HSE06 on r²SCAN geometries run on In-Zn-O in the amorphous phase (In:Zn at. ratio 1:2), 48 Zn atoms, defect-free quenched configuration #6 (remark: such values missed their lab check; a learned potential made the glass) finished: mean absolute ⁶⁷Zn NQCC (C_Q) over all Zn nuclei = 19.9 MHz, average absolute nuclear quadrupole coupling constant (C_Q) of ⁶⁷Zn for the 42 sites with 4-fold oxygen coordination = 20.5 MHz, average absolute nuclear quadrupole coupling constant (C_Q) of ⁶⁷Zn for the 6 sites with 5-fold oxygen coordination = 15.4 MHz